Simulation summary

bare Ru(0001) vs. a-HfO₂ (6.7 OH/nm²), initial uptake of MoO2Cl2 after the inhibitor (dimethylamino)trimethylsilane (100 Pa; a full layer wherever it stays), precursor supplied at 10 Pa by transition-state theory on optB88-vdW//r2SCAN+rVV10 (no better than guessing on published processes) (remark: r2SCAN+rVV10 missed its lab check on sticking probabilities; first steps on ideal surfaces, not a film's selectivity; one patch of a glass that a learned potential made; this approach missed its lab check on selectivity; uptake on Ru(0001) is rough) => log10 of the uptake rate on Ru(0001) over that on HfO2 (250 °C) 2.2